Task: estimate the PBEsol result for barium yttrium lutetium oxide (Ba4Y3LuO10) in Cm, No. 8 (-1% equibiaxial strain in (010)).
Answer: lowest optical phonon at the zone centre (negative if imaginary) 65.03 cm⁻¹, mean electronic relative permittivity 4.093 and long-wavelength refractive index (mean over directions) 2.023